The etch step (*Si)2(*SiCl)GeCl + HCl(g) → (*Si)2GeCl2 + *SiHCl (HCl breaking the Ge-Si dimer bond; Ge in place of the reacting Si atom) on Si(100)-(2×1), with one Cl on each dimer atom (1.18 nm² cell) was studied in r2SCAN+rVV10, where its zero-point vibrational energy correction to the barrier from the adsorbed state equals -0.09 eV, its ZPVE correction to the saddle-point energy relative to isolated reactants equals -0.06 eV, its ΔZPE of adsorption before reaction equals 0.03 eV and its ZPE(product) − ZPE(separated reactants) equals 0.07 eV.
The reaction SiH3Cl(g) → SiH3* + Cl* (dissociative adsorption) at two bonded surface atoms (bare Ge and bare Ge) on H-terminated Ge(110) except at the reaction site (1.36 nm² cell) was studied in r2SCAN+rVV10, where its zero-point correction to Ea from the adsorbed state equals -0.01 eV, its ΔE_ZPE of the TS with respect to the separated reactants equals 0.01 eV, its zero-point correction to E_ads before reaction equals 0.02 eV and its ZPE contribution to the overall reaction energy, from the separated reactants to the product equals 0.02 eV.
Within r2SCAN+rVV10, the reaction CH3* + H* → CH4(g) (recombinative desorption) at two bonded surface atoms (Ge-CH3 and Sn-H) on H-terminated Ge(110) except at the reaction site (1.36 nm² cell) (remark: the surface rearranged as it relaxed) is found to have a zero-point energy difference between transition state and initial state of -0.06 eV and a zero-point correction to ΔE_rxn, to the separated products of 0.03 eV.
Within r2SCAN+rVV10, the etch step CHF3(g) → CF2 (near the surface, with no covalent bond to it) + F (on 1 Hf) + H (on 1 O) (CHF3 breaking its C-F bond) on bare amorphous HfO2 (1.19 nm² cell) (remark: one patch of a glass that a learned potential made) is found to have a zero-point vibrational energy correction to the barrier from the adsorbed state of -0.19 eV, a ZPVE correction to the saddle-point energy relative to isolated reactants of -0.17 eV, a ΔZPE of adsorption before reaction of 0.02 eV and a ZPE(product) − ZPE(separated reactants) of -0.08 eV.
Within r2SCAN+rVV10, the reaction GeCl4(g) → GeCl3* + Cl* (dissociative adsorption) at neighbouring atoms of two dimers in one row (bare Ge and bare Ge) on H-terminated Si(001)-(2×1) except at the reaction site (2.36 nm² cell) is found to have a zero-point correction to Ea from the adsorbed state of -0.01 eV, a ΔE_ZPE of the TS with respect to the separated reactants of 0.00 eV, a zero-point correction to E_ads before reaction of 0.01 eV and a ZPE contribution to the overall reaction energy, from the separated reactants to the product of 0.02 eV.
Within r2SCAN+rVV10, the etch step (*O)2SiF2 + H2O(g) → (*O)SiF2(OH) + *OH (H2O breaking the Si-O back bond) on (0001) face of alpha-quartz SiO2 bearing 9.7 fluorine atoms per square nanometer (1.44 nm² cell) is found to have a ZPE(TS) − ZPE(adsorbed reactant) of -0.06 eV, a ΔE_ZPE of the transition state vs. separated reactants of 0.01 eV, a ΔZPE for reactant adsorption of 0.07 eV and a ZPE(product) − ZPE(separated reactants) of 0.09 eV.
The reaction Ga (second layer) + Si (top layer) → Ga (top layer) + Si (second layer) (direct exchange between the top two layers; the two bonded atoms swap places directly, with no adatom or vacancy to help) on bare Si(001)-(2×1) surface, biaxial strain +1.5% (2.44 nm² cell) was studied in r2SCAN+rVV10 (remark: a bare dimer is flat rather than buckled in some state; on this stretched face a flat dimer may be lower), where its zero-point energy difference between transition state and initial state equals -0.04 eV and its ZPE correction to the reaction energy equals 0.01 eV.
Within r2SCAN+rVV10, the etch step *WCl3 + *Cl → WCl4(g) (the W is an adatom, and takes Cl from the terrace) on W(110) with a terrace Cl density of 5.3 per nm² (1.13 nm² cell) is found to have a zero-point energy correction to the activation barrier, measured from the initial state of the path of -0.01 eV.
The reaction H* + H* → H2(g) (recombinative desorption) at the two atoms of one dimer (Ga-H and P-H) on otherwise clean GaP(001)-2×4 with mixed dimers (2.36 nm² cell) was studied in r2SCAN+rVV10 (remark: the surface rearranged as it relaxed), where its zero-point energy difference between transition state and initial state equals -0.10 eV and its zero-point correction to ΔE_rxn, to the separated products equals -0.13 eV.
The etch step *Al + *OH + HCl(g) + H2O(g) → *Al-Cl + H2O(g) + H2O(g) (HCl turning OH into H2O, with H2O as the proton's relay) on amorphous Al2O3 surface with an OH density of 7.2 nm⁻² (1.11 nm² cell) was studied in r2SCAN+rVV10 (remark: one patch of a glass that a learned potential made; other bonds change too; the saddle covers only a later part of the step; the saddle may be that of another motion; the surface is metastable, as it has a lower form), where its zero-point correction to the activation barrier (from an intermediate) equals 0.02 eV and its ZPVE correction to the saddle-point energy relative to isolated reactants equals 0.15 eV.
The reaction N-H* + Ti(NMe2)4 → N-Ti(NMe2)3* + HNMe2 (first ligand exchange) on β-Si3N4(0001) bearing 6.0 NH2 groups and 6.0 NH groups per nm² (1.50 nm² cell) was studied in r2SCAN+rVV10, where its zero-point correction to Ea from the adsorbed state equals -0.11 eV, its ΔE_ZPE of the TS with respect to the separated reactants equals -0.10 eV, its zero-point correction to E_ads before reaction equals 0.01 eV and its zero-point correction to ΔE_rxn, from the separated reactants to the separated products equals 0.02 eV.
Within r2SCAN+rVV10, the reaction H* + H* → H2(g) (recombinative desorption) at neighbouring atoms of two dimers in one row (Si-H and Si-H) on otherwise clean Si(001)-2×1, with one Sb atom in the nearest like top site that isn't bonded to the site (2.36 nm² cell) (remark: a bare dimer is flat rather than buckled in some state) is found to have a zero-point energy difference between transition state and initial state of -0.10 eV and a zero-point correction to ΔE_rxn, to the separated products of -0.17 eV.
The reaction SiH4(g) → SiH3* + H* (dissociative adsorption; SiH3 goes to the C atom and H to the Si atom) at an atom of a step's edge and a top atom bonded to it (bare C and bare Si) on H-covered 4H-SiC(0001) with bilayer steps, apart from the reacting sites (2.62 nm² cell) was studied in r2SCAN+rVV10, where its zero-point correction to Ea from the adsorbed state equals 0.01 eV, its ΔE_ZPE of the TS with respect to the separated reactants equals 0.07 eV, its zero-point correction to E_ads before reaction equals 0.06 eV and its ZPE contribution to the overall reaction energy, from the separated reactants to the product equals 0.13 eV.
The reaction C2H2(g) → C2H2* (addition to dangling bonds; one C atom bonds to each site) at two neighbouring top atoms (bare C and bare C) on otherwise H-covered diamond(111) (0.88 nm² cell) was studied in r2SCAN+rVV10 (remark: its electronic state is in doubt), where its zero-point correction to Ea from the adsorbed state equals -0.02 eV.
The reaction SiH4(g) + H* → SiH3* + H2(g) (exchange with a surface group; the molecule's H atom bonds to the surface group's H atom, and the rest of the molecule stays on the surface) at a surface N atom on H/AlN(000-1) (H on three top atoms in four, 1.00 nm² cell) was studied in r2SCAN+rVV10, where its zero-point correction to Ea from the adsorbed state equals -0.12 eV, its ΔE_ZPE of the TS with respect to the separated reactants equals -0.07 eV, its zero-point correction to E_ads before reaction equals 0.05 eV and its zero-point correction to ΔE_rxn, from the separated reactants to the separated products equals -0.15 eV.
Within r2SCAN+rVV10, the reaction AsH3(g) → AsH2* + H* (dissociative adsorption) at the two atoms of one dimer (bare Si and bare Si) on bare Si(001)-2×1 surface with one Sn atom occupying the closest equivalent top-layer position that has no bond to the site (2.36 nm² cell) (remark: the adsorbed state is at another site) is found to have a zero-point correction to Ea from the adsorbed state of -0.08 eV and a zero-point correction to E_ads before reaction of 0.07 eV.